* amorphous 4:2:3 indium-gallium-zinc oxide, Ga atom (bonded to 4 O; 3.29 Å from the defect) at an O vacancy holding one H (charge -1; as H on metal; the missing O was bonded to 2 In and 2 Ga; nearest metals In at 1.5 Å, Zn at 1.7 Å, In at 2.3 Å, Ga at 2.8 Å and Ga at 3.7 Å): LAK on r2SCAN geometries (remark: such values missed their lab check; a learned potential made the glass; metals trap two of the electrons, and in HSE06 such forms are almost never as stable as charge +1) NQCC C_Q for Ga-71 -5.7 MHz
* amorphous InGaZnO4, Ga atom (bonded to 4 O; 2.61 Å from the defect) at interstitial H (charge -1; as H on metal; nearest metals In at 1.9 Å, In at 2.2 Å, Ga at 2.6 Å, Ga at 2.6 Å and Zn at 2.8 Å): LAK on r2SCAN geometries (remark: such values missed their lab check; a learned potential made the glass; usually not the lowest form at this charge) NQCC C_Q for Ga-71 -15.0 MHz
* amorphous 3:1:1 indium-gallium-zinc oxide, Ga atom (bonded to 5 O; 3.23 Å from the defect) at an O vacancy holding one H (charge -1; as H on metal; the missing O was bonded to 2 In and 2 Zn; nearest metals Ga at 1.6 Å, In at 1.6 Å, Zn at 2.1 Å, Ga at 3.2 Å and Zn at 3.4 Å): DFT-r2SCAN (remark: such values missed their lab check; a learned potential made the glass; it may ionize in a larger cell; metals trap two of the electrons, and in HSE06 such forms are almost never as stable as charge +1) NQCC C_Q for Ga-71 -15.7 MHz, EFG asymmetry parameter η 0.68
* amorphous 1:4:1 indium-gallium-zinc oxide, Ga atom (bonded to 5 O at 1.87 to 2.02 Å), melt-quench model no. 2, without defects: LAK on r2SCAN geometries (remark: such values missed their lab check; a learned potential made the glass) NQCC C_Q for Ga-71 -16.9 MHz
* amorphous Ga-Zn oxide (Ga:Zn = 2:1), Ga atom (neighbours O at 1.86, 1.88, 1.95 and 2.02 Å; H at 1.74 Å; nearest metal Ga at 2.86 Å; 1.63 Å from the defect) at an O vacancy holding two H (charge +2; as one H on metal and a hydroxyl; the missing O was bonded to 3 Ga; nearest metals Ga at 1.6 Å, Ga at 2.0 Å, Ga at 2.7 Å, Ga at 3.4 Å and Ga at 3.4 Å): LAK on r2SCAN geometries (remark: such values missed their lab check; a learned potential made the glass; includes a lasting rearrangement of the glass) NQCC C_Q for Ga-71 24.1 MHz, EFG asymmetry parameter η 0.29
* amorphous 1:2:1 indium-gallium-zinc oxide, Ga atom (bonded to 4 O; 3.79 Å from the defect) at interstitial H (charge -1; as H on metal; nearest metals In at 1.8 Å, In at 2.6 Å, In at 3.2 Å, In at 3.4 Å and Ga at 3.4 Å): LAK on r2SCAN geometries (remark: such values missed their lab check; a learned potential made the glass; usually not the lowest form at this charge; the sign means little, as η is near 1) NQCC C_Q for Ga-71 -6.1 MHz
* amorphous 2:2:1 indium-gallium-zinc oxide, Ga atom (bonded to 4 O at 1.83 to 1.89 Å), melt-quench model no. 1, without defects: HSE06 on r2SCAN geometries (remark: such values missed their lab check; a learned potential made the glass) NQCC C_Q for Ga-71 -7.8 MHz
* amorphous In-Ga-O with In:Ga = 1:5, Ga atom (bonded to 4 O at 1.83 to 1.89 Å) (the highest in coupling of 3 such), melt-quench model no. 1, without defects: r2SCAN with semicore states (remark: such values missed their lab check; a learned potential made the glass) NQCC C_Q for Ga-71 19.8 MHz
* a-Ga<sub>2</sub>O<sub>3</sub>, Ga atom (bonded to 4 O; 3.91 Å from the defect) at interstitial H (charge +1; as a hydroxyl; nearest metals Ga at 2.4 Å, Ga at 2.5 Å, Ga at 2.6 Å, Ga at 2.7 Å and Ga at 3.2 Å): LAK on r2SCAN geometries (remark: such values missed their lab check; a learned potential made the glass) NQCC C_Q for Ga-71 32.6 MHz
* amorphous In-Ga-Zn oxide (In:Ga:Zn = 2:3:1), Ga atom (bonded to 4 O; 3.97 Å from the defect) at an O vacancy holding two H (charge 0; as two H on metals; the missing O was bonded to 1 In and 2 Ga; nearest metals Ga at 1.8 Å, In at 2.1 Å, Ga at 2.5 Å, Zn at 3.3 Å and Ga at 3.4 Å): LAK on r2SCAN geometries (remark: such values missed their lab check; a learned potential made the glass) NQCC C_Q for Ga-71 -12.6 MHz
* amorphous 1:1:2 indium-gallium-zinc oxide, Ga atom (bonded to 4 O; 2.91 Å from the defect) at an O vacancy holding two H (charge 0; as two H on metals; the missing O was bonded to 3 In and 1 Zn; nearest metals In at 2.1 Å, Zn at 2.3 Å, In at 2.5 Å, In at 2.6 Å and Zn at 3.4 Å): HSE06 on r2SCAN geometries (remark: such values missed their lab check; a learned potential made the glass; includes a lasting rearrangement of the glass) NQCC C_Q for Ga-71 15.7 MHz
* amorphous Ga-Zn-O with Ga:Zn = 5:1, Ga atom (bonded to 4 O; 3.14 Å from the defect) at interstitial H (charge -1; as H on metal; nearest metals Ga at 1.6 Å, Ga at 2.1 Å, Ga at 3.0 Å, Ga at 3.1 Å and Zn at 3.3 Å): HSE06 on r2SCAN geometries (remark: such values missed their lab check; a learned potential made the glass; usually not the lowest form at this charge; includes a lasting rearrangement of the glass; the sign means little, as η is near 1) NQCC C_Q for Ga-71 -19.7 MHz
* amorphous Ga-Zn-O with Ga:Zn = 1:2, Ga atom (bonded to 4 O; 3.88 Å from the defect) at an O vacancy (charge 0; the missing O was bonded to 1 Ga and 3 Zn; nearest metals Zn at 1.5 Å, Ga at 1.7 Å, Zn at 2.0 Å, Zn at 3.1 Å and Zn at 3.2 Å): DFT-r2SCAN (remark: such values missed their lab check; a learned potential made the glass) NQCC C_Q for Ga-71 17.3 MHz, EFG asymmetry parameter η 0.58
* amorphous Ga-Zn-O with Ga:Zn = 1:1, Ga atom (bonded to 5 O; 3.72 Å from the defect) at interstitial H (charge +1; as a hydroxyl; nearest metals Ga at 2.4 Å, Ga at 2.4 Å, Ga at 2.9 Å, Ga at 3.1 Å and Ga at 3.7 Å): DFT-r2SCAN (remark: such values missed their lab check; a learned potential made the glass) NQCC C_Q for Ga-71 -9.7 MHz, EFG asymmetry parameter η 0.72
* amorphous 1:3:2 indium-gallium-zinc oxide, Ga atom (bonded to 6 O at 1.99 to 2.20 Å), melt-quench model no. 5, without defects: HSE06 on r2SCAN geometries (remark: such values missed their lab check; a learned potential made the glass) NQCC C_Q for Ga-71 9.7 MHz
* amorphous 1:3:6 indium-gallium-zinc oxide, Ga atom (bonded to 5 O at 1.83 to 2.05 Å), melt-quench model no. 4, without defects: r2SCAN with semicore states (remark: such values missed their lab check; a learned potential made the glass; the sign means little, as η is near 1) NQCC C_Q for Ga-71 17.6 MHz
* amorphous In-Ga-O with In:Ga = 1:1, Ga atom (bonded to 4 O; 3.24 Å from the defect) at interstitial H (charge -1; as a hydroxyl; nearest metals In at 2.4 Å, Ga at 2.5 Å, In at 2.5 Å, In at 2.7 Å and Ga at 3.0 Å): DFT-r2SCAN (remark: such values missed their lab check; a learned potential made the glass; metals trap two of the electrons, and in HSE06 such forms are almost never as stable as charge +1; includes a lasting rearrangement of the glass) NQCC C_Q for Ga-71 -6.9 MHz, EFG asymmetry parameter η 0.61